InGaZnO$_{4}$ quenched into the amorphous state at 270 K ps⁻¹, O atom (bonded to 2 In and 2 Ga; 2.80 Å from the defect) at interstitial H (charge -1; as a hydroxyl; nearest metals Ga at 2.3 Å, Ga at 2.6 Å, In at 2.9 Å, Ga at 2.9 Å and Zn at 3.0 Å)
functional: LAK on r2SCAN geometries
remark: such values missed their lab check; a learned potential made the glass; metals trap two of the electrons, and in HSE06 such forms are almost never as stable as charge +1; includes a lasting rearrangement of the glass
quadrupole coupling C_Q of ¹⁷O: 1.93 MHz